Simulation summary

Within HSE06 ΔSCF on r²SCAN+rVV10 geometries, an O atom (bonded to C, and to Hf of the surface; O-C 1.27 Å, O-surface Hf 2.26 Å) of intact adsorbed Co(CO)3(NO) on OH-terminated m-HfO2(-111) (terminal OH: 2.3 nm⁻², bridging OH: 2.3 nm⁻²) (θ = 0.76 nm⁻²) (remark: not checked against measurements; a bond of the surface opens) is found to have an O 1s BE shift (reference: O attached to C in Co(CO)3(NO) vapor) of -3.51 eV.
An O atom (in C9H21O3Ti; bonded to C and Ti) of reacted Ti(OiPr)4 (split into C9H21O3Ti (on O and Zr) and C3H7O (on Zr)) on bare m-ZrO2(-111) surface (θ = 0.56 nm⁻²) was studied in PBEsol ΔSCF on r²SCAN+rVV10 geometries (remark: not checked against measurements; other products may be lower), where its O 1s core-level shift (CLS) vs. O bonded to C and Ti in gas-phase Ti(OiPr)4 equals 0.20 eV.
An O atom (bonded to 4 Hf at 2.06 to 2.26 Å; 2.6 Å from the defect's centre; 2.4 Å into the monoclinic HfO2 from the interface) at an O vacancy (charge -2; 3.5 Å into the monoclinic HfO2 from the interface) in a stack of monoclinic HfO2(001) film on an amorphous SiO2 substrate was studied in HSE06 ΔSCF (remark: atoms' shifts narrowly missed their lab check; one small model of the interface), where its ΔBE (O 1s, same atom, with defect minus without) equals -0.40 eV.
An O atom (bonded to 3 Hf at 1.98 to 2.17 Å; 3.7 Å from the defect's centre; 4.4 Å into the monoclinic HfO2(010) from the electrode's outer plane) at C on O's site (1.3 Å outside the electrode's outer plane) in a stack of monoclinic HfO2(010) between Pt(111) electrodes was studied in r²SCAN ΔSCF (remark: atoms' shifts narrowly missed their lab check; one small model of the interface; atoms move off their sites), where its ΔBE (O 1s, same atom, with defect minus without) equals 0.30 eV.
Within LAK ΔSCF on r²SCAN geometries, an O atom (neighbours Ga at 1.88 Å (which has 4 O), Ga at 2.01 Å (5 O), In at 2.13 Å (5 O), In at 2.48 Å (5 O); 3.34 Å from the defect) at an O vacancy holding one H (charge +1; as H on metal; the missing O was bonded to 1 In, 1 Ga and 2 Zn; nearest metals In at 2.0 Å, Zn at 2.1 Å, Zn at 2.3 Å, Ga at 2.5 Å and In at 3.6 Å) in a-InGaZnO (In:Ga:Zn = 3:2:1) (remark: not checked against measurements; a learned potential made the glass; includes a lasting rearrangement of the glass; without the cell's charged background, about 0.2 eV higher per unit of positive charge) is found to have a ΔBE(O 1s) relative to the O mean in the defect-free film of 0.92 eV.
Within HSE06 ΔSCF on r²SCAN geometries, an O atom (neighbours Ga at 2.02 Å (which has 5 O), Ga at 2.04 Å (5 O), In at 2.17 Å (5 O), In at 2.24 Å (5 O); 2.66 Å from the defect) at an O vacancy holding one H (charge -1; as H on metal; the missing O was bonded to 3 In and 1 Ga; nearest metals Ga at 1.8 Å, In at 2.2 Å, In at 2.4 Å, In at 2.7 Å and Ga at 2.8 Å) in amorphous indium-gallium oxide (1:2 In:Ga) (remark: not checked against measurements; a learned potential made the glass; metals trap two of the electrons, and in HSE06 such forms are almost never as stable as charge +1; includes a lasting rearrangement of the glass; without the cell's charged background, about 0.2 eV higher per unit of positive charge) is found to have a ΔBE(O 1s) relative to the O mean in the defect-free film of 0.44 eV.
Within PBEsol ΔSCF on r²SCAN geometries, La on Zr's site next to Ti on Hf's site in HfZrO4 (Pc) (polar orthorhombic phase, Hf and Zr in alternate (001) planes, charge -1, atom: O with 1 Ti at 1.85 Å, 1 Zr at 2.11 Å and 1 La at 2.25 Å, 1.9 Å from the defect) (remark: such values missed their lab check) is found to have an O 1s binding energy shift with respect to the corresponding site in the pristine bulk of -0.30 eV and an O 1s BE shift referenced to the mean over O sites in the pristine host of -0.52 eV.
Within HSE06 ΔSCF, an O atom (bonded to 2 Ge at 1.74 to 1.76 Å with an angle of 135°; 2.2 Å from the defect's centre; 0.2 Å into the amorphous GeO2 from the interface) at an O vacancy (charge 0; 0.9 Å into the Ge from the interface) in a stack of GeO2 on Ge(001) (remark: atoms' shifts narrowly missed their lab check; one small model of the interface) is found to have an O 1s chemical shift from the average binding energy in the bulk-like region of the amorphous GeO2 in the absence of the defect of -0.74 eV.
Within r²SCAN ΔSCF, an O atom (of a hydroxyl; neighbours Ga at 2.02 Å (which has 6 O), Zn at 2.08 Å (4 O); H at 0.987 Å; 0.99 Å from the defect) at interstitial H (charge +1; as a hydroxyl; nearest metals Zn at 2.3 Å, Ga at 2.5 Å, Ga at 2.6 Å, In at 2.6 Å and In at 2.9 Å) in a-InGaZnO (In:Ga:Zn = 2:1:3) (remark: a learned potential made the glass; without the cell's charged background, about 0.2 eV higher per unit of positive charge) is found to have a ΔBE(O 1s) relative to the O mean in the defect-free film of 1.19 eV.
An O atom (neighbours Ga at 1.88 Å (which has 4 O), Ga at 1.93 Å (4 O), Ga at 1.95 Å (4 O); 2.36 Å from the defect) at an O vacancy holding one H (charge +1; as H on metal; the missing O was bonded to 2 In and 2 Ga; nearest metals Ga at 2.1 Å, In at 2.2 Å, Ga at 2.4 Å, In at 2.9 Å and In at 3.4 Å) in amorphous indium-gallium oxide (1:1 In:Ga) was studied in HSE06 ΔSCF on r²SCAN geometries (remark: not checked against measurements; a learned potential made the glass; the structure isn't a minimum in HSE06; without the cell's charged background, about 0.2 eV higher per unit of positive charge), where its ΔBE(O 1s) relative to the O mean in the defect-free film equals 1.35 eV.
An O atom (neighbours Zn at 1.94 Å (which has 4 O), Ga at 1.95 Å (4 O), Zn at 1.99 Å (4 O), Zn at 2.06 Å (5 O); 3.65 Å from the defect) at interstitial H (charge -1; as H on metal; nearest metals Zn at 1.7 Å, Ga at 1.7 Å, Ga at 2.7 Å, Zn at 2.8 Å and Zn at 3.1 Å) in amorphous gallium-zinc oxide (1:2 Ga:Zn) was studied in LAK ΔSCF on r²SCAN geometries (remark: not checked against measurements; a learned potential made the glass; usually not the lowest form at this charge; without the cell's charged background, about 0.2 eV higher per unit of positive charge), where its ΔBE(O 1s) relative to the O mean in the defect-free film equals -0.35 eV.
An O atom (of a hydroxyl; neighbours Ga at 1.92 Å (which has 5 O), Zn at 2.04 Å (5 O); H at 0.963 Å; 0.96 Å from the defect) at interstitial H (charge -1; as a hydroxyl; nearest metals Zn at 2.5 Å, Ga at 2.5 Å, Ga at 2.5 Å, Ga at 2.6 Å and Ga at 2.8 Å) in amorphous gallium-zinc oxide (5:1 Ga:Zn) was studied in r²SCAN ΔSCF (remark: a learned potential made the glass; metals trap two of the electrons; includes a lasting rearrangement of the glass; without the cell's charged background, about 0.2 eV higher per unit of positive charge), where its ΔBE(O 1s) relative to the O mean in the defect-free film equals 0.82 eV.
An O atom (bonded to C and Si; one of 3 alike) of intact adsorbed Si(OEt)4 on dried amorphous SiO2 surface with strained, exposed Si and a free OH density of 1.4 nm⁻² (θ = 0.69 nm⁻²) was studied in PBEsol ΔSCF on r²SCAN+rVV10 geometries (remark: not checked against measurements; one small patch, and a learned potential made the glass; the surface is metastable, as it has a lower form; at best metastable, as a reacted form is lower), where its shift in oxygen 1s binding energy from that of oxygen bonded to carbon and silicon in tetraethoxysilane vapour equals 1.11 eV.
Within PBEsol ΔSCF on HSE06 geometries, an O atom (bonded to 2 Hf at 1.96 to 1.99 Å with an angle of 128°; 4.0 Å from the defect's centre; 2.4 Å into the amorphous HfO2 from the interface) at an O vacancy (charge 0; 3.2 Å into the amorphous HfO2 from the interface) in a stack of (001)Si/HfO2 structure (remark: atoms' shifts narrowly missed their lab check; one small model of the interface) is found to have a ΔBE (O 1s, same atom, with defect minus without) of 0.05 eV, an O 1s chemical shift due to initial-state effects, relative to the same atom in the defect-free system of 0.17 eV and a final-state relaxation contribution to the O 1s BE shift vs. the same atom with no defect of -0.12 eV.
Within r²SCAN ΔSCF, an O atom (neighbours Ga at 2.08 Å (which has 5 O), In at 2.17 Å (4 O), In at 2.25 Å (5 O), In at 2.32 Å (6 O); 3.05 Å from the defect) at an O vacancy (charge +2; the missing O was bonded to 3 In; nearest metals In at 2.3 Å, In at 2.6 Å, Ga at 2.9 Å, In at 3.3 Å and Ga at 3.4 Å) in amorphous indium-gallium oxide (2:1 In:Ga) (remark: not checked against measurements; a learned potential made the glass; without the cell's charged background, about 0.2 eV higher per unit of positive charge) is found to have a ΔBE(O 1s) relative to the O mean in the defect-free film of 0.02 eV.
An O atom (neighbours Ga at 1.82 Å (which has 4 O), Ga at 1.82 Å (4 O), Zn at 2.39 Å (5 O); 2.96 Å from the defect) at interstitial H (charge -1; as H on metal; nearest metals Ga at 1.5 Å, Ga at 2.5 Å, Ga at 2.8 Å, Ga at 3.0 Å and Ga at 3.1 Å) in amorphous gallium-zinc oxide (2:1 Ga:Zn) was studied in r²SCAN ΔSCF (remark: not checked against measurements; a learned potential made the glass; usually not the lowest form at this charge; without the cell's charged background, about 0.2 eV higher per unit of positive charge), where its ΔBE(O 1s) relative to the O mean in the defect-free film equals -0.62 eV.
An O atom (bonded to 1 H at 0.97 Å, 1 Al at 1.96 Å and 2 In at 2.19 to 2.46 Å; bonded to the added H; 0.5 Å into the amorphous Al2O3 from the interface) at interstitial H (charge +1; 1.2 Å into the amorphous Al2O3 from the interface) in a stack of amorphous In3GaZn2O8 capped with amorphous Al2O3 was studied in PBEsol ΔSCF on HSE06 geometries (remark: atoms' shifts narrowly missed their lab check; one small model of the interface; includes a wider rearrangement of the stack), where its O 1s chemical shift from the average binding energy in the bulk-like region of the amorphous Al2O3 in the absence of the defect equals 0.97 eV, its O 1s core-level shift in the initial-state approximation, relative to the average for atoms inside the amorphous Al2O3 in the absence of the defect equals 1.35 eV and its O 1s binding energy shift arising from final-state effects, relative to the average line inside the amorphous Al2O3 in the absence of the defect equals -0.38 eV.
Within LAK ΔSCF on r²SCAN geometries, an O atom (of a hydroxyl; neighbours Ga at 1.97 Å (which has 5 O), Ga at 2.09 Å (5 O), Ga at 2.25 Å (5 O); H at 0.964 Å; 0.96 Å from the defect) at interstitial H (charge -1; as a hydroxyl; nearest metals Ga at 2.6 Å, Ga at 2.6 Å, Ga at 2.8 Å, Ga at 2.8 Å and In at 3.0 Å) in amorphous indium-gallium oxide (1:5 In:Ga) (remark: a learned potential made the glass; the structure isn't a minimum in HSE06; metals trap two of the electrons, and in HSE06 such forms are almost never as stable as charge +1; includes a lasting rearrangement of the glass; without the cell's charged background, about 0.2 eV higher per unit of positive charge) is found to have a ΔBE(O 1s) relative to the O mean in the defect-free film of 1.66 eV.
An O atom (bonded to 2 Ga at 1.82 to 1.88 Å and 1 Zn at 1.94 Å; 2.8 Å from the defect's centre; 5.6 Å into the amorphous InGaZnO4 from the interface) at an O vacancy with added F (charge +1; 6.4 Å into the amorphous InGaZnO4 from the interface) in a stack of amorphous InGaZnO4 capped with amorphous SiO2 was studied in HSE06 ΔSCF (remark: atoms' shifts narrowly missed their lab check; one small model of the interface), where its O 1s chemical shift from the average binding energy in the bulk-like region of the amorphous InGaZnO4 in the absence of the defect equals 1.02 eV.
An O atom (neighbours Ga at 1.86 Å (which has 3 O), Zn at 1.99 Å (4 O), In at 2.09 Å (5 O); 2.78 Å from the defect) at an O vacancy (charge 0; the missing O was bonded to 2 Ga and 1 Zn; nearest metals Ga at 1.3 Å, Ga at 1.5 Å, Zn at 3.1 Å, Ga at 3.9 Å and In at 3.9 Å) in low-density amorphous structure of InGaZnO4 at 5.24 grams per cubic centimetre was studied in HSE06 ΔSCF on r²SCAN geometries (remark: not checked against measurements; a learned potential made the glass), where its ΔBE(O 1s) relative to the O mean in the defect-free film equals -0.51 eV.
Within HSE06 ΔSCF on r²SCAN geometries, an O atom (of a hydroxyl; neighbours Zn at 1.91 Å (which has 3 O), Zn at 1.96 Å (4 O); H at 1.000 Å; 1.0 Å from the defect) at interstitial H (charge -1; as a hydroxyl; nearest metals Zn at 2.4 Å, Zn at 2.4 Å, Zn at 2.5 Å, In at 2.5 Å and In at 3.1 Å) in amorphous indium-zinc oxide (5:1 In:Zn) (remark: a learned potential made the glass; metals trap two of the electrons, and in HSE06 such forms are almost never as stable as charge +1; includes a lasting rearrangement of the glass; without the cell's charged background, about 0.2 eV higher per unit of positive charge) is found to have a ΔBE(O 1s) relative to the O mean in the defect-free film of 0.61 eV.
A complex of a Na atom occupying a Zn lattice site and an In atom occupying a Zn lattice site in wurtzite zinc(II) oxide (charge 0, atom: O with 2 Zn at 1.95 Å, 1 In at 2.02 Å and 1 Na at 2.21 Å, 2.0 Å from the defect) was studied in r²SCAN ΔSCF (remark: such values missed their lab check), where its O 1s core-level shift relative to the perfect crystal equals -0.12 eV, its initial-state term of ΔE_B(O 1s) (defective minus perfect crystal) equals -0.18 eV and its ΔE_B(O 1s) due to final-state effects (vs. the pristine host) equals 0.06 eV.
Within r²SCAN ΔSCF on HSE06 geometries, an O atom (bonded to 1 Hf at 1.92 Å and 1 Zr at 1.97 Å with an angle of 118°; 2.6 Å from the defect's centre; 0.4 Å into the orthorhombic Hf0.5Zr0.5O2 from the interface) at an O vacancy (charge -2; 3.0 Å into the orthorhombic Hf0.5Zr0.5O2 from the interface) in a stack of orthorhombic Hf0.5Zr0.5O2(100) on amorphous SiO2 (remark: atoms' shifts narrowly missed their lab check; one small model of the interface; the alloy is an ordered stand-in) is found to have an O 1s core-level binding energy shift, referenced to the mean line inside orthorhombic Hf0.5Zr0.5O2 without the defect of -1.34 eV.
An O atom (of a hydroxyl; neighbours In at 2.14 Å (which has 5 O), In at 2.18 Å (6 O), In at 2.59 Å (6 O); H at 1.003 Å; 1.0 Å from the defect) at interstitial H (charge -1; as a hydroxyl; nearest metals In at 2.6 Å, In at 2.6 Å, In at 2.6 Å, Ga at 2.7 Å and Zn at 2.9 Å) in a-InGaZnO (In:Ga:Zn = 5:1:6) was studied in HSE06 ΔSCF on r²SCAN geometries (remark: a learned potential made the glass; it may ionize in a larger cell; metals trap two of the electrons, and in HSE06 such forms are almost never as stable as charge +1; includes a lasting rearrangement of the glass; without the cell's charged background, about 0.2 eV higher per unit of positive charge), where its ΔBE(O 1s) relative to the O mean in the defect-free film equals 1.18 eV.